Relaxed structures from a DFT study of O on N's site next to Si on N's site in Si3N4 (P63/m); on the N site with 3 Si at a mean 1.74 Å and the N site with 3 Si at a mean 1.74 Å

They can include metastable forms, forms that only their symmetry keeps from distorting, and reference structures, such as a clean host or a free molecule. Many lattices were held, and may come from another functional. Learned potentials proposed many of the starting structures, and made any amorphous part.

A supercell with the defect (94 N, 1 O and 73 Si atoms, charge -1, net moment 1 μB), relaxed in HSE06:
168
Lattice="0 -13.173 0 11.4082 -6.5865 0 -3.8027 6.5865 11.6245" pbc="T T T"
Si 10.096 -6.277 0.627
N 8.605 -15.346 0.711
Si 5.37 -14.689 0.72
Si 10.031 -14.356 0.721
N 5.179 -12.967 0.707
N 8.979 -11.239 0.71
Si 7.385 -10.551 0.694
N -0.018 -8.822 0.743
N 4.813 -8.76 0.724
N 7.581 -8.843 0.707
Si 9.224 -8.286 0.7
Si 1.57 -8.159 0.74
Si 6.239 -7.762 0.722
N 1.442 -6.423 0.741
N 5.167 -4.618 0.741
Si 3.587 -3.901 0.746
N 0.998 -2.208 0.722
N 3.775 -2.183 0.736
Si 2.377 -1.146 0.736
N 1.421 -11.125 0.792
Si -0.26 -10.574 0.927
N 6.594 -11.033 2.146
Si 7.818 -15.839 2.179
N 6.222 -15.139 2.16
N 2.372 -13.369 2.195
N 10.011 -13.396 2.173
Si 5.179 -12.027 2.157
Si 9.831 -11.67 2.165
Si 2.221 -11.634 2.222
N 3.819 -10.974 2.203
Si 4.018 -9.259 2.184
N 9.992 -8.766 2.234
N 2.431 -8.565 2.198
N 6.225 -6.796 2.166
Si 1.409 -5.459 2.178
Si 6.027 -5.066 2.183
N 0.026 -4.441 2.168
N 2.788 -4.41 2.19
N 7.595 -4.373 2.226
Si 0.213 -2.727 2.191
Si 9.05 -5.344 2.309
N 10.333 -17.34 2.46
N 8.608 -15.301 3.638
Si 5.391 -14.702 3.612
Si 10.034 -14.315 3.642
N 5.201 -12.981 3.595
N 8.986 -11.235 3.615
Si 7.416 -10.504 3.571
N 7.61 -8.788 3.612
N 4.829 -8.749 3.63
Si 9.207 -8.113 3.631
Si 6.243 -7.739 3.625
N 1.459 -6.368 3.641
N 5.177 -4.626 3.634
Si 3.596 -3.914 3.639
N 1.022 -2.184 3.634
N 3.798 -2.197 3.634
Si 2.416 -1.154 3.639
N 1.393 -11.175 3.688
N 0.042 -8.709 3.744
Si 1.627 -8.082 3.657
N 9.036 -6.384 3.728
Si -0.167 -10.412 3.801
Si 5.192 -12.019 5.026
N 6.594 -11.002 4.999
Si 2.226 -11.648 5.122
N 3.819 -10.973 5.088
Si 4.031 -9.256 5.087
N 2.453 -8.546 5.106
N -1.404 -6.784 5.098
N 6.205 -6.786 5.075
Si 1.392 -5.423 5.084
Si -1.576 -5.066 5.07
Si 6.028 -5.061 5.082
N 0.012 -4.389 5.074
N 2.79 -4.406 5.09
N 7.622 -4.386 5.108
Si 0.212 -2.673 5.087
Si 7.82 -2.667 5.081
N -1.368 -1.973 5.098
N 6.223 -1.99 5.06
N 2.386 -0.205 5.096
Si 9.011 -5.427 5.151
N -1.005 2.198 5.201
N 5.207 -12.981 6.449
Si 7.417 -10.492 6.419
N 8.621 -15.335 6.537
N 9 -11.188 6.511
N 7.617 -8.777 6.489
N 4.83 -8.747 6.536
Si 1.59 -8.101 6.543
Si 9.206 -8.103 6.541
Si -1.383 -7.734 6.548
Si 6.238 -7.736 6.525
N 1.401 -6.377 6.531
N 5.179 -4.616 6.532
Si 3.593 -3.912 6.539
N 1.019 -2.18 6.545
N 3.797 -2.197 6.536
Si 5.39 -1.528 6.505
Si 2.419 -1.155 6.547
N 1.39 -11.19 6.575
Si -0.198 -10.487 6.623
N 0.002 -8.771 6.588
N 9.027 -6.381 6.592
N 6.604 -11.01 7.809
Si 5.194 -12.021 7.88
N 6.222 -1.994 7.947
N 3.817 -10.965 7.975
Si 4.007 -9.242 7.983
N 2.412 -8.558 7.993
N -1.43 -6.784 8.001
N 6.214 -6.786 7.971
Si 1.361 -5.432 7.982
Si -1.617 -5.061 7.992
Si 6.014 -5.068 7.981
N -0.02 -4.39 7.995
N 2.771 -4.424 7.979
N 7.606 -4.392 8.006
Si 0.207 -2.677 7.996
Si 7.811 -2.675 7.983
N -1.377 -1.981 7.996
N 2.382 -0.205 7.998
Si -2.42 1.156 8.031
Si 2.225 1.525 8.017
N -1.027 2.185 8.046
Si 7.368 -10.439 9.241
N 5.16 0.161 9.275
N 7.601 -8.751 9.375
N 4.762 -8.671 9.425
Si 1.573 -8.103 9.442
Si 6.207 -7.725 9.43
N 1.374 -6.383 9.428
N 5.158 -4.668 9.431
N -2.495 -4.619 9.445
Si 3.583 -3.94 9.433
N 3.78 -2.226 9.426
Si 5.377 -1.56 9.404
Si -2.211 -1.522 9.444
Si 2.423 -1.163 9.445
N -2.791 4.408 9.44
N -0.019 -8.773 9.47
Si -1.402 -7.729 9.459
N 1.007 -2.172 9.451
N -2.365 0.196 9.466
N 1.355 1.961 9.455
Si -0.22 2.682 9.483
O 6.205 -10.745 10.288
Si 5.132 -11.957 10.665
N 3.734 -10.949 10.848
N 6.174 -2.219 10.797
Si 3.989 -9.24 10.879
N 2.401 -8.539 10.896
N -1.453 -6.773 10.911
N 6.216 -6.808 10.896
Si 1.341 -5.438 10.88
Si 6.024 -5.081 10.883
Si -1.646 -5.037 10.928
N -0.032 -4.391 10.888
N 2.765 -4.449 10.874
N 7.631 -4.446 10.902
Si 0.196 -2.677 10.9
Si 7.814 -2.732 10.876
N -1.394 -1.991 10.898
N 2.412 -0.211 10.902
Si -2.399 1.118 10.925
Si 2.185 1.516 10.909
N -1.018 2.17 10.928
